DFT results

compound  symmetry  functional  remark  formation energy [eV/atom]
In₂Ga₅P₃As₄  R3m  DFT-LDA  doubtful: it includes the strain energy of another functional's geometry  -0.30
HgSbOSe  C2  TM  -  -0.65
Ge₃Sn  C2/m  optB86b-vdW  doubtful: it includes the strain energy of another functional's geometry  0.03
Cs₂PdH₄  I4/mmm  r2SCAN meta-GGA  -  -0.35
In4NP2Sb  P-4m2  TPSS  -  0.05
N₂IBrCl₂  P1̄  rVV10  -  -0.29
Hf₂ZrMoSi₂  Fmm2  optB86b-vdW  -  -0.62
CdMg₄Se₄Te  Imm2  r2SCAN meta-GGA  -  -1.25